DFT results

transition-state theory on r²SCAN+rVV10 predicts that the reaction MoH2(PhEt)* + H2 → MoH3(PhEt·H)* on Si(100)-(2×1), with one H on each dimer atom, carrying the product of Mo(PhEt)2 → Mo(PhEt)* + PhEt (with further changes of bonds) (1.18 nm² cell, gas at 10 Pa) (remark: not checked against measurements; a lower path may exist; the precursor's own reaction is doubtful) has a Arrhenius activation energy of the reaction from the adsorbed state (250 °C) of 1.48 eV, a log10 of the prefactor of the reaction from the adsorbed state in s⁻¹ (250 °C) of 10.5, a log10 of the rate constant of the reaction from the adsorbed state in s⁻¹ (250 °C) of -3.7, a log10 of the reverse rate constant in s⁻¹ (250 °C) of 3.7 and a log10 of the forward rate per site in s⁻¹, ignoring the reverse reaction (250 °C) of -12.0.
transition-state theory on ωB97M-V//r²SCAN+rVV10 gives the reaction [C8H17O3P]H* + Hf(NMe2)4 → [C8H17O3P]Hf(NMe2)3* + HNMe2 (Hf(NMe2)4 = tetrakis(dimethylamido)hafnium) at a full inhibitor layer of octylphosphonic acid (bound by OctPO3H2 + OH* → PC8H18O3* + H2O; 4.1 per nm²), less one molecule per cell, on amorphous SiO2 with 4.1 OH per nm² (1.45 nm² cell, gas at 10 Pa) (remark: not checked against measurements; a higher saddle may lie on the way; an unconfirmed saddle; one patch of a glass that a learned potential made; the reference layer relaxed to a lower form; the slab has a lower form; with estimated vibrations) a Arrhenius activation energy of the reaction from the adsorbed state (250 °C) of 0.30 eV, a log10 of the rate constant of the reaction from the adsorbed state in s⁻¹ (250 °C) of 9.4, a log10 of the reverse rate constant in s⁻¹ (250 °C) of 0.7 and a log10 of the reaction probability per collision (250 °C) of -1.5.
transition-state theory on optB88-vdW//r²SCAN+rVV10 gives the reaction HfCp2Cl2 → C10H9Cl2Hf* + H* (by C-H scission; HfCp2Cl2 = dichlorobis(cyclopentadienyl)hafnium) at a full inhibitor layer of aniline (bound by aniline → C6H6N* + ½ H2; 2.7 per nm²) on W (110), bare (1.48 nm² supercell, gas pressure 10 Pa) (remark: not checked against measurements; with estimated vibrations) a Arrhenius activation energy of the reaction from the adsorbed state (250 °C) of 1.76 eV, a log10 of the rate constant of the reaction from the adsorbed state in s⁻¹ (250 °C) of -5.0, a log10 of the reverse rate constant in s⁻¹ (250 °C) of 1.3 and a log10 of the reaction probability per collision (250 °C) of -13.9.
transition-state theory on optB88-vdW//r²SCAN+rVV10 predicts that the reaction [C4H9S]* + CoCp(CO)2 → [C4H9S]Co(C5H5)(CO)* + CO (CoCp(CO)2 = dicarbonyl(cyclopentadienyl)cobalt) at a full inhibitor layer of butanethiol (bound by BuSH → C4H9S* + ½ H2; 6.1 per nm²), less one molecule per cell, on Cu (111), bare (1.48 nm² supercell, gas pressure 10 Pa) (remark: not checked against measurements; the top may be a constrained point on the way into the layer; with estimated vibrations) has a Arrhenius activation energy of the reaction from the adsorbed state (250 °C) of 2.16 eV, a log10 of the rate constant of the reaction from the adsorbed state in s⁻¹ (250 °C) of -8.3, a log10 of the reverse rate constant in s⁻¹ (250 °C) of 10.8 and a log10 of the reaction probability per collision (250 °C) of -20.3.
transition-state theory on HSE06-D3(BJ)//r²SCAN+rVV10 predicts that the reaction Ru(tmm)(CO)3 → Ru(tmm)(CO)2* + CO (Ru(tmm)(CO)3 = tricarbonyl(trimethylenemethane)ruthenium) on Cl- and NH-capped β-Si3N4(0001) (6.0 and 6.0 sites/nm², respectively) (1.50 nm² supercell, gas pressure 10 Pa) (remark: r2SCAN+rVV10 missed its lab check on sticking probabilities) has a Arrhenius activation energy of the reaction from the adsorbed state (250 °C) of 1.81 eV, a log10 of the rate constant of the reaction from the adsorbed state in s⁻¹ (250 °C) of -3.7, a log10 of the reverse rate constant in s⁻¹ (250 °C) of 9.3 and a log10 of the reaction probability per collision (250 °C) of -17.4.
transition-state theory on rev-vdW-DF2//r²SCAN+rVV10 gives the reaction MoO2Cl2 → MoO2Cl* + Cl* at a full inhibitor layer of 1,3-diisopropylimidazol-2-ylidene (bound by IiPr → C9H15N2* + ½ H2; 1.7 per nm²), less one molecule per cell, on bare TiN(100) slab (1.78 nm² supercell, gas pressure 10 Pa) (remark: not checked against measurements; its electronic state is in doubt; with estimated vibrations) a Arrhenius activation energy of the reaction from the adsorbed state (400 °C) of 0.92 eV, a log10 of the rate constant of the reaction from the adsorbed state in s⁻¹ (400 °C) of 6.3, a log10 of the reverse rate constant in s⁻¹ (400 °C) of 10.1 and a log10 of the forward rate per site in s⁻¹, ignoring the reverse reaction (400 °C) of 4.2.
transition-state theory on optB88-vdW//r²SCAN+rVV10 predicts that the reaction HfCl4 → HfCl3* + Cl* at a full inhibitor layer of aniline (bound by aniline → C6H6N* + ½ H2; 2.4 per nm²), less one molecule per cell, on bare Ta(110) (1.23 nm² cell, gas at 10 Pa) (remark: not checked against measurements; with estimated vibrations) has a Arrhenius activation energy of the reaction from the adsorbed state (250 °C) of 0.59 eV, a log10 of the rate constant of the reaction from the adsorbed state in s⁻¹ (250 °C) of 7.4, a log10 of the reverse rate constant in s⁻¹ (250 °C) of 12.3 and a log10 of the forward rate per site in s⁻¹, ignoring the reverse reaction (250 °C) of 4.1.
transition-state theory on rev-vdW-DF2//r²SCAN+rVV10 predicts that the reaction [C4H9S]* + MoCl5 → Cl* + [C4H9S]MoCl4 at a full inhibitor layer of butanethiol (bound by BuSH + F* → C4H9S* + HF; 4.2 per nm²), less one molecule per cell, on non-crystalline HfO2 with an areal fluorine density of 6.7 atoms nm⁻² (1.19 nm² supercell, gas pressure 10 Pa) (remark: not checked against measurements; from a constrained structure, not a true saddle; one patch of a glass that a learned potential made; the slab has a lower form; the top may be a constrained point on the way into the layer; with estimated vibrations) has a Arrhenius activation energy of the reaction from the adsorbed state (400 °C) of 0.54 eV, a log10 of the rate constant of the reaction from the adsorbed state in s⁻¹ (400 °C) of 9.2, a log10 of the reverse rate constant in s⁻¹ (400 °C) of 7.9 and a log10 of the reaction probability per collision (400 °C) of -3.3.
transition-state theory on r²SCAN+rVV10 predicts that the reaction Co(C5H5)* + H2 → CoH(C5H5)* + H* (with that H on an atom that held the fragment) on Cu2O(100) with 5.6 bridging OH per nm² (a model of copper's native oxide), carrying the product of O-H* + CoCp2 → O-Co(C5H5)* + CpH (1.43 nm² supercell, gas pressure 10 Pa) (remark: not checked against measurements; a bond of the adsorbed molecule is much longer than in the gas; a spin crossing wasn't calculated; the precursor's own reaction is doubtful) has a Arrhenius activation energy of the reaction from the adsorbed state (250 °C) of 0.73 eV, a log10 of the prefactor of the reaction from the adsorbed state in s⁻¹ (250 °C) of 13.0, a log10 of the rate constant of the reaction from the adsorbed state in s⁻¹ (250 °C) of 6.0 and a log10 of the forward rate per site in s⁻¹, ignoring the reverse reaction (250 °C) of -5.3.
transition-state theory on HSE06-D3(BJ)//r²SCAN+rVV10 predicts that the reaction GeCl4 → GeCl3* + Cl* (opening one of the surface's Si-Ge bonds) on Si0.5Ge0.5(100)-(2×1) slab with one Cl adsorbed on each atom of the surface dimers (1.22 nm² supercell, gas pressure 10 Pa) (remark: r2SCAN+rVV10 missed its lab check on sticking probabilities; a lower path may exist; one random arrangement of the alloy) has a Arrhenius activation energy of the reaction from the adsorbed state (250 °C) of 2.89 eV, a log10 of the rate constant of the reaction from the adsorbed state in s⁻¹ (250 °C) of -15.5, a log10 of the reverse rate constant in s⁻¹ (250 °C) of -4.7 and a log10 of the forward rate per site in s⁻¹, ignoring the reverse reaction (250 °C) of -24.5.
transition-state theory on r²SCAN+rVV10 predicts that the reaction O-H* + HfCl4 → O-HfCl3* + HCl at a full inhibitor layer of bis(dimethylamino)dimethylsilane (bound by SiMe2(NMe2)2 + H* → SiC4H12N* + C2H7N; 2.0 per nm²) on native oxide of molybdenum, modeled as amorphous MoO3 with 4.1 OH per nm² (1.46 nm² supercell, gas pressure 10 Pa) (remark: not checked against measurements; from a constrained structure, not a true saddle; one patch of a glass that a learned potential made; the products lie above the transition state; the top may be a constrained point on the way into the layer; with estimated vibrations) has a Arrhenius activation energy of the reaction from the adsorbed state (250 °C) of 0.41 eV, a log10 of the prefactor of the reaction from the adsorbed state in s⁻¹ (250 °C) of 13.1, a log10 of the rate constant of the reaction from the adsorbed state in s⁻¹ (250 °C) of 9.2 and a log10 of the reaction probability per collision (250 °C) of -0.8.
transition-state theory on optB88-vdW//r²SCAN+rVV10 gives the reaction MoCl5 → MoCl4* + Cl* at a full inhibitor layer of acetylacetone (enol) (bound by Hacac + OH* → C5H7O2* + H2O; 2.5 per nm²), less one molecule per cell, on model ruthenium native oxide, disordered RuO2 on Ru(0001), OH density 3.8 per nm² (1.57 nm² supercell, gas pressure 10 Pa) (remark: not checked against measurements; its electronic state is in doubt; one patch of a glass that a learned potential made; with estimated vibrations) a Arrhenius activation energy of the reaction from the adsorbed state (400 °C) of 0.81 eV, a log10 of the rate constant of the reaction from the adsorbed state in s⁻¹ (400 °C) of 7.1 and a log10 of the forward rate per site in s⁻¹, ignoring the reverse reaction (400 °C) of 4.1.